Simulation summary

We ran PBEsol+DMFT on BaFeRhP2 (I-4m2) (+0.5% uniaxial strain along [001]) and found that its largest lasting moment of a d shell in the paramagnet is 0.202 μB, its largest instantaneous moment of a d shell is 1.751 μB and its mass enhancement of the quasiparticles is 1.214.
We ran r2SCAN on tetragonal AuZn4 (I4/mmm) and found that its volume is 15.0 Å³/atom.
When rhombohedral magnesium selenide (R3m) is calculated with PET-MAD-S 1.6+D3(BJ) (machine-learned potential), the volume is 25.9 Å³/atom.
We ran PBEsol on tetragonal LuSc2InN4 (P4/mmm) (remark: without LO-TO splitting) and found that its highest zone-center phonon frequency is 518 cm-1.
We ran PBEsol on triclinic CrWCl5F (P1) (remark: not the ground state) and found that its density is 4.556 g/cm³, its mean distance to the nearest neighbour is 2.234 Å, its lattice constant a is 5.803 Å, its lattice constant b is 5.809 Å, its lattice constant c is 6.215 Å and its mean distance from F to its 2 nearest neighbours is 2.030 Å.
When tetragonal Ca6MgCd3Ga2 (I4mm) is calculated with PBEsol, the elastic constant C33 is 51.17 GPa, the elastic constant C44 is 36.48 GPa, the Poisson's ratio (Hill average) is 0.221, the longitudinal speed of sound in a polycrystal is 4.171 km/s, the transverse speed of sound in a polycrystal is 2.497 km/s and the elastic Debye temperature is 277.2 K.
We ran PBEsol on tetragonal BaSrTe2 (P4/mmm) (+2% uniaxial strain along [001], other dimensions held) and found that its energy relative to the unstrained cell is 3.555 meV/atom and its uniaxial stress, positive in tension is 1.442 GPa.
When RuCuAl2 (Cmmm) is calculated with r2SCAN, the electron-phonon coupling constant λ is 0.275 and the electrons' mean free path at 300 K is 12.28 nm.
When LiCuAl2S4 (I-4) is calculated with optB88-vdW, the formation energy is -1.29 eV/atom.
We ran r2SCAN on tetragonal SrCa2LaNi (P4/mmm) (-2.25% biaxial strain in the (100) plane, other dimensions held) and found that its computed band gap is 0.00 eV.
We ran PET-MAD-S 1.6 (machine-learned potential) on orthorhombic Mg3WN3 (Cmcm) and found that its lowest optical phonon at the zone centre (negative if imaginary) is 119.4 cm⁻¹.
We ran r2SCAN on rhombohedral LaRhF6 (R-3) (remark: doubtful: it relaxed to a cell whose proportions differ from the given one's by over 8%) and found that its elastic Debye temperature is 199.6 K.